Computed values

According to r2SCAN on r2SCAN+rVV10 geometries, a Ga atom (in C2H6Ga; bonded to 2 C, and to 2 O of the surface) of the adsorbed product of the step O-H* + GaMe3 → O-GaMe2* + CH4 on hydroxylated rutile SnO2(110) slab, 4.7 terminal OH and 4.7 μ-OH per nm² (surface coverage 0.78 nm⁻²) (remark: the product may have lower forms) has a ground-state Bader charge of Ga of 1.48 e, a net Bader charge of the core-ionized gallium atom, core-hole charge included of 1.80 e and a screening electrons gained by the adsorbate with the core hole (Bader count, which overstates charge transfer) of 0.26.
According to DFT-r2SCAN, interstitial Ga in Mo2C (Pbcn) has a QTAIM atomic charge q(Ga) of -0.10 e, a magnetic moment on the Ga atom of 0 μB, a relaxation volume ΔV_rel of 15.2 Å3, a closest Ga-C contact of 2.36 Å and a closest Ga-Mo contact of 2.37 Å.
According to r2SCAN on r2SCAN+rVV10 geometries, a surface Ga atom (bonded to 5 O, and to N of the adsorbate; 1.6 Å below the adsorbate-free surface's top heavy atom) beside the adsorbed product of the step O-H* + ZrCp(NMe2)3 → O-Zr(C5H5)(NMe2)2* + HNMe2 on hydroxylated β-Ga2O3(010) surface with 5.8 terminal and 5.8 bridging OH groups per nm² (surface coverage 0.73 nm⁻²) (remark: the product may have lower forms) has a ground-state Bader charge of Ga of 1.93 e and a net Bader charge of the core-ionized gallium atom, core-hole charge included of 2.27 e.
According to r2SCAN on r2SCAN+rVV10 geometries, a surface Ga atom (bonded to 3 O, and to N of the adsorbate; 2.6 Å below the adsorbate-free surface's top heavy atom) beside the adsorbed product of the step Hf(NMe2)3* → Hf(NMe2)2* + NMe2* (earlier: Hf(NMe2)4 dissociates at its bond to NMe2) on clean amorphous InGaZnO4 surface (surface coverage 0.86 nm⁻²) (remark: one small patch, and a learned potential made the glass; the product may have lower forms) has a ground-state Bader charge of Ga of 1.82 e and a net Bader charge of the core-ionized gallium atom, core-hole charge included of 2.19 e.
At the DFT-r2SCAN level, Ga_{i} diffusion in V2N (divanadium nitride) (P-31m, trigonal) shows a net atomic charge of Ga from Bader analysis, lowest-energy state of -0.99 e, a μ(Ga) in the lowest-energy state of 0 μB, a relaxation volume in the lowest-energy state of 17.5 Å3 and a nearest gallium-vanadium separation in the lowest-energy state of 2.20 Å.
According to DFT-r2SCAN, vacancy-mediated Ga diffusion in RuAl (ruthenium monoaluminide) (Pm-3m, cubic) (substituting for Ru, as a complex with a vacant Ru site) has a q_Bader(Ga) at the transition state of -0.46 e, a Ga magnetic moment at the saddle point of 0 μB, a defect relaxation volume in the saddle-point configuration of 5.1 Å3, a d_min(Ga-Al) at the TS of 2.68 Å and a d_min(Ga-Ru) at the TS of 2.79 Å.
According to DFT-r2SCAN, a Ga-for-Al substitution (Ga_{Al}) in NbAl3 (niobium trialuminide) (I4/mmm, tetragonal) (most stable of the symmetry-inequivalent sites) has a QTAIM atomic charge q(Ga) of -0.58 e, a magnetic moment on the Ga atom of 0 μB, a relaxation volume ΔV_rel of 0.0 Å3, a closest Ga-Nb contact of 2.70 Å and a closest Ga-Al contact of 2.88 Å.
According to DFT-r2SCAN, C on O's site next to Ga on Zr's site in monoclinic ZrO2 (P21/c) (charge -3, on the O site with 4 Zr at 2.15 to 2.27 Å, atom: Ga with 3 O at 1.90 to 2.06 Å and 1 C at 1.95 Å, part of the defect) has a ground-state Bader charge of Ga of 1.70 e.
According to DFT-r2SCAN, a Cd-for-Ga substitution (Cd_{Ga}) in zinc-blende gallium monoarsenide (charge -1, atom: Ga with 4 As at 2.41 to 2.47 Å, 4.0 Å from the defect) has a ground-state Bader charge of Ga of 0.67 e and a Δq_Bader(Ga) relative to the pristine bulk of 0.00 e.
At the DFT-r2SCAN level, the Ga–vacancy pair (Vac_{Ge}–Ga_{Ge}) in diamond-cubic germanium (Fd-3m, cubic) (at the measured lattice, charge -3, atom: Ga with 3 Ge at 2.42 to 2.43 Å, part of the defect) shows a ground-state Bader charge of Ga of 0.37 e.
At the DFT-r2SCAN level, an Ga atom inserted into amorphous Ti42Si8N50 (relaxed from the largest voids, site-averaged) (remark: a learned potential made the glass) shows a Bader effective charge of Ga at the easiest hop's saddle, positive for electron loss of 0.88 e, a volume of the Bader basin of Ga at the easiest hop's saddle of 14.0 Å3, a m_Ga at the transition state (TS) of the lowest-barrier hop of 0 μB and a distance from Ga to its nearest atom at the easiest hop's saddle of 1.92 Å.
At the DFT-r2SCAN level, a Sb vacancy defect adjacent to a Si-for-Sb substitution (Vac_{Sb}–Si_{Sb}) in zinc-blende gallium(III) antimonide (charge state 0) shows a Bader charge of one Ga atom 6.4 Å from the defect center of 0.30 e, a Bader charge of one Sb atom 6.4 Å from the defect center of -0.31 e and a Bader charge of one Sb atom 6.5 Å from the defect center of -0.32 e.
According to r2SCAN+rVV10, single Ga atom on unsupported 1H-phase MoSe2 monolayer with one Mo atom removed (relaxed adsorption geometry) has a Bader effective charge of Ga, positive for electron loss of 1.08 e, a Hirshfeld magnetic moment of Ga of 0.07 μB, a total magnetization of 3 μB and a shortest gallium–selenium distance of 2.58 Å.
At the r2SCAN on r2SCAN+rVV10 geometries level, a surface Ga atom (bonded to 3 N, and to Cl of the adsorbate; 0.1 Å below the adsorbate-free surface's top heavy atom; one of 2 alike) beside intact adsorbed HfCl4 on clean (10-10)-oriented GaN surface (surface coverage 1.01 nm⁻²) shows a ground-state Bader charge of Ga of 1.59 e and a net Bader charge of the core-ionized gallium atom, core-hole charge included of 1.88 e.
At the DFT-r2SCAN level, Ga on C's site in MoC (P-6m2) shows a QTAIM atomic charge q(Ga) of -0.15 e, a magnetic moment on the Ga atom of 0 μB, a relaxation volume ΔV_rel of 11.4 Å3, a closest Ga-Mo contact of 2.34 Å and a closest Ga-C contact of 2.82 Å.
At the DFT-r2SCAN level, a Ga-for-Al substitution (Ga_{Al}) in OsAl (Pm-3m, cubic) shows a QTAIM atomic charge q(Ga) of 0.65 e, a magnetic moment on the Ga atom of 0 μB, a relaxation volume ΔV_rel of 0.5 Å3, a closest Ga-Os contact of 2.59 Å and a closest Ga-Al contact of 3.01 Å.
At the DFT-r2SCAN level, O on P's site next to interstitial H in zinc-blende GaP (F-43m) (charge 0) shows a Ga Bader charge averaged over 3 atoms located 2.2 Å from the center of the defect of 1.02 e, a Bader charge of one Ga atom 2.5 Å from the defect center of 0.78 e, a Bader charge of one P atom 3.7 Å from the defect center of -0.80 e, a P Bader charge averaged over 3 atoms located 3.9 Å from the center of the defect of -0.80 e, a P Bader charge averaged over 3 atoms located 4.0 Å from the center of the defect of -0.79 e and a Ga Bader charge averaged over 3 atoms located 4.6 Å from the center of the defect of 0.80 e.